LiS8 [C2]
functional: HSE06
DOS within ~0.2 eV of EF: 0.210 states/eV per atom